Relaxed structures from a DFT study of Ni at the coincidence interface of Ru(0001) with O-terminated α-quartz SiO2(0001)

They can include metastable forms and reference structures, such as a clean host or a free molecule. Learned potentials proposed many of the starting structures, and made any amorphous part.

A periodic cell (NiO48Ru90Si20), relaxed in r2SCAN with the first 25 atoms held:
159
Lattice="9.4652 2.342 0 -6.7608 7.0261 0 0.3336 -0.0335 25.4261" pbc="T T T"
Si 2.09 1.326 21.896
Si 6.592 3.058 21.914
Si 3.557 6.033 21.892
Si -1.089 5.077 21.99
O 6.552 4.449 22.728
O 3.452 4.636 22.679
O 1.813 2.608 22.83
O -4.709 7.048 22.891
O 6.249 1.89 23.028
O -1.665 6.231 23.013
O 3.222 7.204 22.991
O -0.812 3.856 23.058
Ru -3.401 7.061 24.588
Ru -0.599 7.055 24.646
Ru 7.449 2.318 24.739
Ru -0.624 2.4 24.715
Ru 2.076 2.408 24.726
Ru 4.856 2.367 24.683
Ru -1.95 4.682 24.677
Ru 0.694 4.678 24.705
Ru 3.458 4.68 24.659
Ru 6.185 4.686 24.655
Ru 2.101 7.044 24.679
Ru -5.979 7.071 24.673
Ru 4.692 7.06 24.674
Ru 1.763 0.833 1.288
Ru -2.319 3.177 1.303
Ru 0.401 3.173 1.324
Ru 3.115 3.179 1.304
Ru 5.806 3.2 1.317
Ru 8.522 3.175 1.299
Ru -3.662 5.537 1.266
Ru -0.962 5.54 1.287
Ru 1.751 5.517 1.28
Ru 4.461 5.524 1.281
Ru -2.302 7.857 1.28
Ru 0.398 7.862 1.329
Ru 3.086 7.869 1.311
Ru -0.955 2.399 3.445
Ru 1.761 2.401 3.442
Ru 4.451 2.4 3.429
Ru 7.166 2.41 3.449
Ru -2.317 4.747 3.421
Ru 0.406 4.749 3.425
Ru 3.105 4.744 3.44
Ru 5.797 4.751 3.435
Ru -6.36 7.092 3.437
Ru -3.652 7.085 3.429
Ru -0.956 7.088 3.437
Ru 1.751 7.076 3.436
Ru 4.459 7.083 3.427
Ru 1.758 0.834 5.575
Ru -2.31 3.182 5.57
Ru 0.4 3.182 5.577
Ru 3.109 3.185 5.574
Ru 5.805 3.181 5.588
Ru 8.515 3.177 5.58
Ru -3.66 5.524 5.571
Ru -0.955 5.524 5.571
Ru 1.752 5.519 5.584
Ru 4.455 5.525 5.577
Ru -2.305 7.865 5.579
Ru 0.398 7.861 5.572
Ru 3.104 7.858 5.589
Ru -0.956 2.4 7.7
Ru 1.753 2.393 7.7
Ru 4.461 2.393 7.718
Ru 7.156 2.399 7.714
Ru -2.296 4.743 7.713
Ru 0.393 4.742 7.702
Ru 3.111 4.743 7.726
Ru 5.803 4.732 7.724
Ru -6.348 7.083 7.704
Ru -3.644 7.081 7.718
Ru -0.963 7.086 7.72
Ru 1.748 7.083 7.714
Ru 4.462 7.07 7.722
Ru 1.799 0.835 9.827
Ru -2.308 3.168 9.826
Ru 0.409 3.157 9.803
Ru 3.1 3.187 9.827
Ru 8.518 3.185 9.817
Ru 1.773 5.509 9.843
Ru 3.108 7.838 9.814
Ru 5.809 3.156 9.882
Ru -3.653 5.534 9.86
Ru -0.956 5.545 9.863
Ru 4.443 5.487 9.883
Ru -2.314 7.845 9.901
Ru 0.379 7.854 9.854
Ni 1.729 2.347 11.8
Ru 0.431 4.684 11.818
Ru -6.378 7.05 11.804
Ru 1.725 7.106 11.848
Ru -0.914 2.403 11.863
Ru 7.267 2.42 11.891
Ru 4.417 2.512 11.908
Ru -2.304 4.657 11.865
Ru 5.859 4.785 11.91
Ru 4.44 7.125 11.862
Ru -3.723 6.972 12.047
Ru -0.845 7.022 12.021
Ru 3.011 4.652 12.068
O -2.25 8.011 13.367
O 8.879 2.171 13.573
O -3.033 3.664 13.566
O 1.52 4.606 13.592
O 3.928 3.402 13.731
O -4.566 5.762 13.709
O 0.437 6.972 13.667
O -0.811 2.402 13.828
Si -0.337 1.074 14.603
Si 4.465 2.151 14.607
Si -3.734 4.687 14.619
Si 1.029 5.79 14.617
O 1.202 1.288 15.062
O 5.933 2.542 15.126
O 2.251 6.425 15.447
O -2.593 5.434 15.486
O 4.826 6.155 15.626
O -0.006 5.129 15.65
O 3.612 1.614 15.855
O 8.357 3.008 15.969
Si 2.096 1.366 16.395
Si 6.878 2.598 16.439
Si -1.38 5.018 16.476
Si 3.453 6.076 16.46
O -1.563 3.52 17.043
O 3.254 4.597 17.066
O 0.057 8.165 17.111
O -4.763 7.027 17.236
O 1.667 2.575 17.383
O 6.436 3.713 17.525
O -1.363 6.036 17.726
O 3.469 7.107 17.688
Si -2.249 2.623 18.203
Si 2.371 3.801 18.166
Si -0.722 7.397 18.298
Si -5.469 6.12 18.373
O 1.241 4.742 18.844
O 4.836 1.253 18.886
O 6.098 5.826 18.975
O 2.679 9.14 19.014
O -1.123 2.131 19.256
O 3.308 3.298 19.366
O -4.349 5.83 19.509
O 0.351 7.107 19.466
Si 4.301 2.236 20.045
Si 1.152 5.835 20.042
Si -0.424 0.923 20.075
Si -3.57 4.565 20.153
O 2.621 6.208 20.575
O 0.958 1.383 20.748
O 5.522 3.039 20.71
O -2.119 4.933 20.765
O 3.535 1.373 21.171
O 8.041 2.752 21.239
O 0.357 5.331 21.349
O 5.05 6.31 21.368

A periodic cell (NiO48Ru90Si20), relaxed in r2SCAN with the first 25 atoms held:
159
Lattice="9.4652 2.342 0 -6.7608 7.0261 0 0.3336 -0.0335 25.4261" pbc="T T T"
Si 2.09 1.326 21.896
Si 6.592 3.058 21.914
Si 3.557 6.033 21.892
Si -1.089 5.077 21.99
O 6.552 4.449 22.728
O 3.452 4.636 22.679
O 1.813 2.608 22.83
O -4.709 7.048 22.891
O 6.249 1.89 23.028
O -1.665 6.231 23.013
O 3.222 7.204 22.991
O -0.812 3.856 23.058
Ru -3.401 7.061 24.588
Ru -0.599 7.055 24.646
Ru 7.449 2.318 24.739
Ru -0.624 2.4 24.715
Ru 2.076 2.408 24.726
Ru 4.856 2.367 24.683
Ru -1.95 4.682 24.677
Ru 0.694 4.678 24.705
Ru 3.458 4.68 24.659
Ru 6.185 4.686 24.655
Ru 2.101 7.044 24.679
Ru -5.979 7.071 24.673
Ru 4.692 7.06 24.674
Ru 1.767 0.835 1.291
Ru -2.314 3.181 1.304
Ru 0.405 3.178 1.326
Ru 3.119 3.182 1.304
Ru 5.81 3.204 1.316
Ru 8.526 3.178 1.298
Ru -3.658 5.54 1.265
Ru -0.956 5.544 1.288
Ru 1.755 5.521 1.281
Ru 4.465 5.526 1.282
Ru -2.297 7.861 1.276
Ru 0.403 7.866 1.33
Ru 3.091 7.874 1.311
Ru -0.945 2.407 3.449
Ru 1.772 2.408 3.433
Ru 4.462 2.407 3.442
Ru 7.176 2.418 3.446
Ru -2.308 4.756 3.422
Ru 0.415 4.759 3.429
Ru 3.116 4.753 3.439
Ru 5.807 4.761 3.434
Ru -6.349 7.101 3.442
Ru -3.641 7.094 3.428
Ru -0.947 7.097 3.435
Ru 1.759 7.087 3.439
Ru 4.469 7.092 3.43
Ru 1.776 0.849 5.59
Ru -2.289 3.198 5.57
Ru 0.418 3.197 5.575
Ru 3.124 3.194 5.572
Ru 5.821 3.195 5.59
Ru 8.534 3.192 5.572
Ru -3.643 5.542 5.576
Ru -0.936 5.539 5.577
Ru 1.768 5.535 5.577
Ru 4.472 5.542 5.582
Ru -2.288 7.878 5.574
Ru 0.412 7.875 5.584
Ru 3.122 7.878 5.588
Ru 0.439 0.082 7.721
Ru -0.922 2.417 7.71
Ru 1.778 2.414 7.706
Ru 4.484 2.414 7.734
Ru 7.178 2.421 7.702
Ru -2.269 4.76 7.713
Ru 0.413 4.761 7.715
Ru 3.135 4.765 7.713
Ru 5.83 4.753 7.703
Ru -3.621 7.104 7.73
Ru -0.944 7.105 7.722
Ru 1.765 7.103 7.716
Ru 4.486 7.094 7.725
Ru -2.269 3.176 9.825
Ru 0.435 3.175 9.834
Ru 3.138 3.213 9.829
Ru 8.541 3.201 9.823
Ru 1.789 5.534 9.83
Ru 3.127 7.865 9.812
Ru 1.828 0.839 9.886
Ru 5.836 3.177 9.868
Ru 4.474 5.511 9.862
Ru -3.621 5.551 9.856
Ru -0.939 5.569 9.886
Ru -2.29 7.888 9.901
Ru 0.393 7.877 9.854
Ni 4.501 2.571 11.848
Ru 0.472 4.724 11.837
Ru -6.382 7.058 11.821
Ru 1.723 7.092 11.842
Ru 4.466 7.139 11.845
Ru -0.868 2.411 11.867
Ru 1.868 2.416 11.899
Ru 7.276 2.444 11.89
Ru -2.302 4.647 11.874
Ru 3.049 4.785 11.948
Ru 5.872 4.808 11.895
Ru -3.665 6.962 12.067
Ru -0.865 7.067 12.056
O 3.477 2.762 13.466
O 8.807 2.185 13.551
O -3.06 3.648 13.578
O 1.596 4.647 13.619
O 0.487 6.99 13.642
O -2.233 7.466 13.576
O -4.632 5.72 13.703
O -0.81 2.428 13.817
Si 4.296 1.796 14.501
Si -0.452 1.072 14.607
Si -3.851 4.616 14.625
Si 0.967 5.775 14.625
O 5.651 2.542 15.014
O 1.056 1.23 15.146
O -0.195 5.088 15.496
O 4.628 6.033 15.506
O -2.796 5.316 15.618
O 2.059 6.412 15.62
O 3.504 1.423 15.857
O 8.107 3.01 15.872
Si 6.624 2.592 16.321
Si 2.006 1.243 16.437
Si -1.473 4.934 16.461
Si 3.349 5.974 16.48
O -1.581 3.426 17.029
O 3.148 4.471 17.02
O -0.15 8.152 16.989
O -4.883 6.882 17.225
O 1.634 2.43 17.474
O 6.265 3.699 17.455
O -1.365 5.941 17.715
O 3.502 6.93 17.759
Si 2.342 3.694 18.187
Si 7.166 4.857 18.163
Si -0.751 7.332 18.242
Si -5.486 5.98 18.411
O 4.833 1.141 18.941
O 1.234 4.635 18.9
O 6.118 5.737 19.008
O 2.685 8.981 19.107
O -1.159 1.947 19.161
O 3.352 3.248 19.347
O 0.423 7.064 19.318
O -4.305 5.763 19.496
Si 4.323 2.186 20.05
Si 1.162 5.812 20.015
Si -0.418 0.839 20.077
Si -3.546 4.501 20.158
O 2.626 6.187 20.569
O 0.958 1.364 20.733
O 5.547 3.006 20.693
O -2.101 4.882 20.765
O 3.544 1.368 21.198
O 8.055 2.742 21.279
O 0.339 5.403 21.341
O 5.056 6.294 21.383

A periodic cell (NiO48Ru90Si20), relaxed in r2SCAN with the first 25 atoms held:
159
Lattice="9.4652 2.342 0 -6.7608 7.0261 0 0.3336 -0.0335 25.4261" pbc="T T T"
Si 2.09 1.326 21.896
Si 6.592 3.058 21.914
Si 3.557 6.033 21.892
Si -1.089 5.077 21.99
O 6.552 4.449 22.728
O 3.452 4.636 22.679
O 1.813 2.608 22.83
O -4.709 7.048 22.891
O 6.249 1.89 23.028
O -1.665 6.231 23.013
O 3.222 7.204 22.991
O -0.812 3.856 23.058
Ru -3.401 7.061 24.588
Ru -0.599 7.055 24.646
Ru 7.449 2.318 24.739
Ru -0.624 2.4 24.715
Ru 2.076 2.408 24.726
Ru 4.856 2.367 24.683
Ru -1.95 4.682 24.677
Ru 0.694 4.678 24.705
Ru 3.458 4.68 24.659
Ru 6.185 4.686 24.655
Ru 2.101 7.044 24.679
Ru -5.979 7.071 24.673
Ru 4.692 7.06 24.674
Ru 1.759 0.834 1.29
Ru -2.322 3.179 1.301
Ru 0.397 3.176 1.326
Ru 3.112 3.18 1.307
Ru 5.801 3.202 1.318
Ru 8.519 3.175 1.299
Ru -3.665 5.539 1.263
Ru -0.966 5.542 1.285
Ru 1.749 5.519 1.28
Ru 4.459 5.526 1.281
Ru -2.305 7.858 1.28
Ru 0.396 7.863 1.33
Ru 3.083 7.872 1.312
Ru -0.964 2.405 3.446
Ru 1.753 2.404 3.437
Ru 4.444 2.403 3.438
Ru 7.158 2.413 3.448
Ru 3.099 4.749 3.441
Ru -2.324 4.752 3.434
Ru 0.397 4.753 3.426
Ru 5.789 4.758 3.434
Ru -6.367 7.099 3.441
Ru -3.659 7.09 3.43
Ru -0.964 7.091 3.433
Ru 1.743 7.081 3.438
Ru 4.453 7.086 3.426
Ru 1.748 0.843 5.581
Ru -2.319 3.189 5.571
Ru 0.389 3.188 5.587
Ru 3.097 3.19 5.577
Ru 5.793 3.187 5.585
Ru 8.504 3.184 5.572
Ru -3.67 5.533 5.572
Ru -0.966 5.531 5.576
Ru 1.742 5.527 5.579
Ru 4.446 5.533 5.588
Ru -2.318 7.871 5.584
Ru 0.385 7.868 5.572
Ru 3.094 7.871 5.585
Ru 0.397 0.076 7.716
Ru -0.972 2.41 7.703
Ru 1.738 2.402 7.712
Ru 4.449 2.4 7.736
Ru 7.144 2.407 7.714
Ru -2.316 4.747 7.72
Ru 5.791 4.743 7.715
Ru 0.374 4.754 7.706
Ru 3.1 4.751 7.726
Ru -3.66 7.094 7.718
Ru -0.975 7.096 7.712
Ru 1.734 7.098 7.711
Ru 4.444 7.086 7.711
Ru -2.332 3.184 9.836
Ru 0.363 3.175 9.823
Ru 8.49 3.201 9.823
Ru -3.663 5.541 9.846
Ru 1.75 5.536 9.825
Ru 3.093 7.873 9.812
Ru 1.781 0.837 9.871
Ru 3.104 3.201 9.852
Ru 5.789 3.175 9.882
Ru -1.005 5.548 9.876
Ru 4.433 5.521 9.877
Ru -2.327 7.863 9.911
Ru 0.361 7.858 9.855
Ru 0.333 0.058 11.816
Ru 0.416 4.732 11.799
Ru 1.716 7.098 11.847
Ru -0.948 2.406 11.884
Ru 1.714 2.418 11.857
Ru 7.23 2.419 11.892
Ru 4.44 2.565 11.943
Ni -2.28 4.682 11.89
Ru 2.977 4.732 11.924
Ru 5.781 4.8 11.929
Ru 4.427 7.153 11.86
Ru -3.721 6.982 12.039
Ru -0.865 7.048 12.01
O -2.99 3.722 13.432
O -2.241 8 13.364
O 8.912 2.15 13.606
O 1.537 4.477 13.572
O 0.486 6.877 13.645
O -4.519 5.786 13.696
O -0.815 2.377 13.849
O 4.022 3.387 13.793
Si -0.301 1.06 14.623
Si 4.536 2.111 14.633
Si -3.66 4.693 14.559
Si 1.092 5.689 14.589
O 1.249 1.306 15.046
O 6.027 2.44 15.131
O -2.502 5.416 15.422
O 2.343 6.333 15.366
O 4.919 6.146 15.576
O 0.072 5.09 15.676
O 3.669 1.588 15.876
O 8.426 2.994 16.007
Si 2.137 1.39 16.388
Si 3.539 6.06 16.407
Si 6.943 2.567 16.459
Si -1.327 5.007 16.462
O -1.545 3.521 17.045
O 3.353 4.609 17.084
O 0.132 8.155 17.169
O 1.707 2.626 17.337
O -4.748 7.073 17.256
O 6.459 3.707 17.5
O 3.509 7.136 17.598
O -1.346 6.044 17.697
Si -2.231 2.612 18.194
Si 2.416 3.83 18.15
Si -0.713 7.391 18.311
Si -5.456 6.121 18.351
O 1.277 4.774 18.813
O 4.838 1.256 18.875
O 6.114 5.801 18.979
O 2.687 9.107 19.02
O -1.103 2.109 19.239
O 3.307 3.295 19.372
O -4.339 5.807 19.485
O 0.318 7.09 19.512
Si 4.303 2.231 20.042
Si 1.154 5.825 20.046
Si -0.417 0.902 20.07
Si -3.564 4.551 20.147
O 2.62 6.212 20.578
O 0.961 1.37 20.745
O 5.523 3.034 20.71
O -2.119 4.934 20.765
O 3.535 1.369 21.168
O 8.04 2.749 21.236
O 0.365 5.288 21.344
O 5.049 6.307 21.363

A periodic cell (NiO48Ru90Si20), relaxed in r2SCAN with the first 25 atoms held:
159
Lattice="9.4652 2.342 0 -6.7608 7.0261 0 0.3336 -0.0335 25.4261" pbc="T T T"
Si 2.09 1.326 21.896
Si 6.592 3.058 21.914
Si 3.557 6.033 21.892
Si -1.089 5.077 21.99
O 6.552 4.449 22.728
O 3.452 4.636 22.679
O 1.813 2.608 22.83
O -4.709 7.048 22.891
O 6.249 1.89 23.028
O -1.665 6.231 23.013
O 3.222 7.204 22.991
O -0.812 3.856 23.058
Ru -3.401 7.061 24.588
Ru -0.599 7.055 24.646
Ru 7.449 2.318 24.739
Ru -0.624 2.4 24.715
Ru 2.076 2.408 24.726
Ru 4.856 2.367 24.683
Ru -1.95 4.682 24.677
Ru 0.694 4.678 24.705
Ru 3.458 4.68 24.659
Ru 6.185 4.686 24.655
Ru 2.101 7.044 24.679
Ru -5.979 7.071 24.673
Ru 4.692 7.06 24.674
Ru 1.759 0.832 1.29
Ru -2.323 3.177 1.303
Ru 0.397 3.175 1.325
Ru 3.111 3.179 1.306
Ru 5.802 3.2 1.315
Ru 8.517 3.175 1.296
Ru -3.666 5.538 1.265
Ru -0.966 5.54 1.286
Ru 1.748 5.518 1.28
Ru 4.457 5.525 1.28
Ru -2.305 7.857 1.278
Ru 0.395 7.862 1.327
Ru 3.081 7.871 1.312
Ru -0.966 2.4 3.444
Ru 1.752 2.4 3.433
Ru 4.442 2.4 3.432
Ru -2.327 4.746 3.422
Ru 3.095 4.745 3.439
Ru 0.395 4.751 3.428
Ru 5.788 4.752 3.431
Ru -6.368 7.093 3.436
Ru -3.661 7.087 3.433
Ru -0.965 7.089 3.43
Ru 1.741 7.079 3.433
Ru 4.45 7.085 3.428
Ru 7.155 2.409 3.455
Ru 1.745 0.838 5.579
Ru -2.324 3.183 5.579
Ru 0.387 3.183 5.572
Ru 3.092 3.183 5.574
Ru 5.788 3.181 5.582
Ru 8.501 3.18 5.569
Ru -3.676 5.527 5.572
Ru -0.97 5.523 5.571
Ru 1.737 5.52 5.574
Ru 4.439 5.53 5.575
Ru -2.321 7.865 5.579
Ru 0.382 7.861 5.569
Ru 3.091 7.865 5.591
Ru 0.391 0.065 7.704
Ru -0.973 2.398 7.699
Ru 1.733 2.392 7.715
Ru 4.435 2.392 7.723
Ru 7.139 2.399 7.708
Ru -2.318 4.743 7.71
Ru 0.369 4.74 7.714
Ru 3.09 4.744 7.725
Ru 5.779 4.735 7.703
Ru -3.672 7.09 7.728
Ru -0.984 7.089 7.702
Ru 1.728 7.087 7.702
Ru 4.442 7.077 7.721
Ru -2.332 3.161 9.825
Ru 0.36 3.158 9.824
Ru 8.473 3.176 9.815
Ru 1.732 5.516 9.829
Ru 0.355 7.866 9.819
Ru 3.077 7.854 9.816
Ru 1.76 0.824 9.878
Ru 3.1 3.197 9.861
Ru 5.788 3.155 9.851
Ru -3.672 5.539 9.86
Ru 4.417 5.509 9.865
Ru -0.987 5.553 9.858
Ru -2.336 7.857 9.902
Ni 7.14 2.432 11.828
Ru 0.381 4.691 11.814
Ru -6.448 7.036 11.829
Ru 1.669 7.102 11.841
Ru -0.963 2.371 11.879
Ru 1.712 2.416 11.86
Ru 4.434 2.532 11.949
Ru -2.318 4.646 11.865
Ru 2.974 4.743 11.932
Ru 5.787 4.78 11.899
Ru 4.431 7.121 11.858
Ru -0.862 7.078 11.995
Ru -3.77 6.976 12.059
O -2.252 7.981 13.367
O -3.025 3.617 13.555
O 1.516 4.512 13.57
O 0.486 6.922 13.644
O -4.501 5.74 13.703
O 2.455 9.113 13.673
O -0.829 2.294 13.831
O 3.966 3.347 13.799
Si -0.227 1.037 14.641
Si 4.532 2.097 14.643
Si -3.678 4.663 14.617
Si 1.081 5.726 14.589
O 1.28 1.423 15.1
O 6.028 2.45 15.114
O -2.513 5.414 15.445
O 2.335 6.348 15.374
O 0.061 5.125 15.675
O 4.899 6.165 15.665
O 3.704 1.568 15.916
O 8.449 2.956 15.993
Si 2.171 1.383 16.437
Si 6.954 2.569 16.437
Si 3.498 6.061 16.448
Si -1.328 5.02 16.476
O -1.516 3.529 17.054
O 3.308 4.596 17.092
O -4.763 7.02 17.223
O 0.116 8.163 17.162
O 1.746 2.567 17.45
O 6.481 3.718 17.477
O -1.355 6.054 17.712
O 3.446 7.116 17.657
Si -2.224 2.62 18.19
Si 2.411 3.83 18.199
Si -0.725 7.409 18.312
Si -5.473 6.112 18.359
O 1.259 4.776 18.835
O 4.821 1.276 18.869
O 6.113 5.812 18.963
O 2.683 9.129 19.02
O -1.115 2.122 19.257
O 3.325 3.35 19.426
O -4.348 5.81 19.489
O 0.308 7.109 19.514
Si -0.419 0.915 20.078
Si 4.303 2.243 20.052
Si -3.566 4.552 20.141
Si 1.146 5.845 20.052
O 2.612 6.228 20.585
O 0.963 1.38 20.745
O 5.539 3.03 20.705
O -2.121 4.931 20.765
O 3.538 1.371 21.172
O 8.048 2.754 21.249
O 0.363 5.307 21.354
O 5.048 6.298 21.354

A periodic cell (NiO48Ru90Si20), relaxed in r2SCAN with the first 25 atoms held:
159
Lattice="9.4652 2.342 0 -6.7608 7.0261 0 0.3336 -0.0335 25.4261" pbc="T T T"
Si 2.09 1.326 21.896
Si 6.592 3.058 21.914
Si 3.557 6.033 21.892
Si -1.089 5.077 21.99
O 6.552 4.449 22.728
O 3.452 4.636 22.679
O 1.813 2.608 22.83
O -4.709 7.048 22.891
O 6.249 1.89 23.028
O -1.665 6.231 23.013
O 3.222 7.204 22.991
O -0.812 3.856 23.058
Ru -3.401 7.061 24.588
Ru -0.599 7.055 24.646
Ru 7.449 2.318 24.739
Ru -0.624 2.4 24.715
Ru 2.076 2.408 24.726
Ru 4.856 2.367 24.683
Ru -1.95 4.682 24.677
Ru 0.694 4.678 24.705
Ru 3.458 4.68 24.659
Ru 6.185 4.686 24.655
Ru 2.101 7.044 24.679
Ru -5.979 7.071 24.673
Ru 4.692 7.06 24.674
Ru 1.763 0.833 1.291
Ru -2.319 3.18 1.304
Ru 0.401 3.178 1.323
Ru 3.115 3.181 1.306
Ru 5.805 3.203 1.318
Ru 8.522 3.177 1.298
Ru -3.662 5.54 1.266
Ru -0.96 5.542 1.286
Ru 1.752 5.52 1.278
Ru 4.461 5.526 1.281
Ru -2.301 7.86 1.279
Ru 0.399 7.864 1.33
Ru 3.087 7.873 1.312
Ru -0.956 2.408 3.447
Ru 1.762 2.407 3.432
Ru 4.451 2.406 3.437
Ru 7.166 2.415 3.449
Ru 3.104 4.75 3.438
Ru -2.316 4.753 3.418
Ru 0.405 4.756 3.44
Ru 5.797 4.759 3.438
Ru -6.36 7.098 3.441
Ru -3.651 7.093 3.434
Ru -0.954 7.093 3.434
Ru 1.75 7.083 3.434
Ru 4.46 7.088 3.429
Ru 1.759 0.846 5.58
Ru -2.308 3.193 5.582
Ru 0.402 3.193 5.576
Ru 3.108 3.193 5.588
Ru 5.804 3.19 5.588
Ru 8.515 3.188 5.572
Ru -3.66 5.537 5.571
Ru -0.951 5.533 5.574
Ru 1.752 5.531 5.578
Ru 4.456 5.536 5.577
Ru -2.304 7.874 5.573
Ru 0.399 7.872 5.584
Ru 3.106 7.873 5.586
Ru 0.412 0.078 7.715
Ru -0.953 2.412 7.701
Ru 1.753 2.405 7.704
Ru 4.461 2.402 7.735
Ru 7.157 2.414 7.714
Ru 5.801 4.743 7.717
Ru -2.298 4.757 7.699
Ru 0.394 4.756 7.726
Ru 3.109 4.756 7.72
Ru -3.652 7.102 7.725
Ru -0.965 7.097 7.717
Ru 1.746 7.095 7.709
Ru 4.463 7.091 7.717
Ru -2.31 3.179 9.823
Ru 0.39 3.187 9.815
Ru 8.51 3.198 9.823
Ru 1.764 5.524 9.838
Ru 3.111 7.86 9.81
Ru 1.784 0.843 9.882
Ru 3.116 3.214 9.871
Ru 5.799 3.175 9.884
Ru 4.44 5.521 9.858
Ru -3.642 5.56 9.853
Ru -0.938 5.554 9.878
Ru -2.314 7.863 9.895
Ru 0.378 7.869 9.852
Ni 0.38 4.715 11.829
Ru -6.414 7.037 11.82
Ru 1.705 7.113 11.846
Ru 4.467 7.153 11.85
Ru -0.929 2.418 11.864
Ru 7.258 2.445 11.895
Ru 1.712 2.45 11.866
Ru 4.452 2.497 11.943
Ru -2.313 4.665 11.859
Ru 5.786 4.817 11.899
Ru 3.05 4.724 11.969
Ru -3.728 7.012 12.046
Ru -0.86 7.058 12.002
O 1.471 4.497 13.424
O -2.25 7.969 13.398
O 8.84 2.169 13.588
O -3.05 3.65 13.559
O 0.445 6.883 13.629
O -4.562 5.762 13.712
O -0.781 2.411 13.822
O 3.874 3.328 13.771
Si 1.032 5.649 14.519
Si -0.339 1.075 14.606
Si 4.463 2.103 14.639
Si -3.731 4.682 14.618
O 1.21 1.278 15.049
O 5.935 2.511 15.139
O 2.282 6.251 15.336
O -2.569 5.419 15.464
O 0.008 5.015 15.583
O 4.846 6.158 15.647
O 3.623 1.554 15.892
O 8.358 3.028 15.976
Si 2.093 1.333 16.397
Si 6.886 2.588 16.445
Si -1.354 4.979 16.441
Si 3.445 6.024 16.425
O -1.572 3.497 17.036
O 3.284 4.56 17.079
O 0.094 8.157 17.12
O -4.804 6.989 17.219
O 1.668 2.549 17.378
O 6.431 3.695 17.534
O 3.378 7.094 17.625
O -1.302 6.011 17.677
Si -2.246 2.603 18.204
Si 2.384 3.767 18.165
Si -5.514 6.074 18.347
Si -0.696 7.371 18.286
O 1.256 4.71 18.847
O 4.851 1.206 18.89
O 6.105 5.796 18.991
O 2.661 9.11 19.023
O -1.11 2.115 19.247
O 3.318 3.252 19.36
O -4.379 5.776 19.468
O 0.366 7.079 19.46
Si 4.315 2.199 20.042
Si 1.162 5.808 20.038
Si -0.42 0.908 20.074
Si -3.572 4.551 20.151
O 2.629 6.191 20.57
O 0.965 1.37 20.74
O 5.529 3.017 20.704
O -2.125 4.944 20.763
O 3.54 1.354 21.175
O 8.045 2.755 21.247
O 0.36 5.315 21.346
O 5.053 6.313 21.377
